Calculated properties

HISS predicts that Ca2La4Sn2AsN in I4/mmm has a calculated band gap of 0.0 eV.